DFT results

* rhombohedral SrHf(BO3)2 (R-3): GGA-PBE net magnetic moment 0.00 μB/atom
* orthorhombic UIrSi (Pnma): r²SCAN volume 18.1 Å³/atom
* Li4BaS3 (I-42m): r2SCANh volume 21.3 Å³/atom
* monoclinic Rb2K2IrO4 (C2/m): r²SCAN computed band gap 1.05 eV
* Pb2TeO2F4 (C2/m): r2SCAN+rVV10 volume 17.6 Å³/atom
* YbNi2Sn (Fm-3m): r²SCAN net magnetic moment 0.00 μB/atom
* orthorhombic NbRhSi (Pnma): GGA-PBE formation energy -0.88 eV/atom
* tetragonal UCuAs2 (P4/nmm): r²SCAN volume 19.0 Å³/atom
* Lu3Ir8B6 (Fmmm): r²SCAN computed band gap 0.00 eV
* tetragonal Ti3B2 (P4/mbm): r²SCAN shear modulus 136 GPa, Young's modulus 325 GPa
* triclinic CsHSO4·H2O (P1): r2SCAN+rVV10 computed band gap 6.02 eV
* cubic CdZnCr4S8 (F-43m): r²SCAN largest atomic moment 2.78 μB, magnetisation 0.54 T, lead of parallel spins over the best other order 1 meV per magnetic atom
* Ca2LuSbO6 (P21/c): GGA-PBE net magnetic moment 0.00 μB/atom
* monoclinic Ga2VO4(PO4) (C2): r2SCAN+U formation energy -2.31 eV/atom
* hexagonal KSnBi (P63mc): HSE computed least direct gap 0.26 eV, density 5.21 g/cm³, energy above competing phases -22 meV/atom
* tetragonal RaNi2GeP (P4/nmm): r²SCAN formation energy -0.60 eV/atom